{"formula": "V_O near the interfaces of SiO2 on polar-terminated Al0.25Ga0.75N", "case": "5.9 Å into the amorphous SiO2 from interface 1, the metal face, (0001), of Al0.25Ga0.75N against SiO2, total charge 0, reaction: among the atoms of Si-Si + a free H atom, a step that forms Si-H", "xc": "LC-ωPBE", "remark": "one path at one site in one model; a more direct path may be much lower; the start was held apart, and is no minimum; a doubtful saddle; no saddle lies above both ends; not checked against measurements", "forward activation energy [eV]": 0.00}
{"formula": "hydrogenated amorphous silicon carbonitride (a-SiCN:H, 21 at.% H, Si46N32C26H28 cell)", "case": "reaction Si-H + HCl → Si-Cl + H2 of one molecule with one Si-H bond, at one 1.49 Å bond picked for a low transition state and for a low product, with the attacked Si bonded to 1 H, 2 N and 1 C, and the leaving H to 1 Si, before the molecule comes", "xc": "r²SCAN+rVV10", "remark": "the glass is a bond-switching model", "q_Bader(attacked Si) [e]": 2.87, "Bader charge on the leaving H atom [e]": -0.67}
{"formula": "stack of HfO2 (monoclinic, (010) orientation) between TiN(001) electrodes with its oxygen content raised by 7.5 atoms/nm²", "case": "Hf atom (bonded to 6 O at 1.94 to 2.23 Å; 2.9 Å from the defect's centre; 3.0 Å into the monoclinic HfO2(010) from the electrode's outer plane) at H on O's site (2.0 Å into the monoclinic HfO2(010) from the electrode's outer plane) in a stack", "xc": "LAK ΔSCF on r²SCAN geometries", "remark": "atoms' shifts narrowly missed their lab check; one small model of the interface; includes a wider rearrangement of the stack; atoms move off their sites; the shift's zero is unsure by a few tenths of an eV; the frozen core made Hf's shifts 21% too large in test molecules", "ΔEB(Hf 4f) with respect to the mean EB 3 to 5.5 Å from the metal in monoclinic HfO2(010) without the defect [eV]": -0.21}
{"formula": "magnesium cadmium telluride Mg3CdTe4", "sg": "P-43m", "case": "Sn_Mg, alloy with an ordered atomic arrangement", "xc": "r²SCAN+rVV10", "number of unpaired spins in charge state +2": 0.0, "number of unpaired spins in charge state +1": 1, "number of unpaired spins in charge state 0": 0.0, "on-site magnetic moment of Sn in the +1 charge state, integrated over the PAW sphere [μB]": 0.14}